r2SCAN+rVV10 predicts that a rearranged form of amorphous Si3N4 with F and NH, after replacing 5.2 N per nm² by 3 F each (1.16 nm² supercell) (remark: a rebuilt layer, which a real surface needn't reach; one patch of a glass that a learned potential made) has a highest occupied level of the slab's upper half (relative to vacuum) of -7.98 eV and a lowest unoccupied level of the slab's upper half (relative to vacuum) of -2.74 eV.